{"compound": "Cs2TeSeO8", "space_group": "I-4m2, No. 119", "method": "DFT-PBE", "remark": "doubtful: it includes the strain energy of another functional's geometry", "mixing energy relative to CsSeO4 and CsTeO4 in the I41/amd structure [meV atom⁻¹]": 0.862}